Task: estimate the DFT-r2SCAN result for LiV2B6 (P6/mmm).
Answer: ΔH_f -0.6 eV per atom

Q: What does r2SCAN+rVV10 give for TlAgAsTe2 (No. 14)?
A: The K_0 is 27 GPa.

Q: What does DFT-r2SCAN give for ordered Cs0.5K0.5SrF3 (No. 26)?
A: The net magnetization is 0.0 Bohr magnetons per atom.

Task: estimate the DFT-r2SCAN result for NaMnB2O5 (C2/c).
Answer: net magnetization 0.0 Bohr magnetons per atom